With PBEsol, we obtain for the band of the Zr-O stretch of O bonded to two Hf and Zr (mixed with the skeletal bend at Hf bonded to Cl and six O; one mode per cell) at the reacting site after the step O-H* + ZrCl4 → O-ZrCl3* + HCl on OH-covered monoclinic HfO₂(1̄11) (2.3 terminal OH nm⁻², 2.3 bridging OH nm⁻²) (1.3 nm² surface cell) (remark: not checked against measurements; the product may have lower forms) an absolute IR intensity A per cell (E-field perpendicular to the surface) of 96 km/mol. Calculations on the band of the Ge-O stretch of OH bonded to Ge (mixed with the torsion of OH bonded to Ge; one mode per cell) at the reacting site after the step Ge-O-H* + HfCl4 → Ge-O-HfCl3* + HCl (earlier: GeCl4 binds at O-H and loses Cl as HCl, then H2O replaces the grafted group's Cl with OH, releasing HCl (three times)) on α-cristobalite SiO₂(101) surface with 4.9 single silanol groups per nm² (1.6 nm² surface cell) with rev-vdW-DF2 (remark: not checked against measurements; the product may have lower forms; less sure, as it couples to atoms that were held) yield an absolute IR intensity A per cell (E-field perpendicular to the surface) of 0.5 km/mol.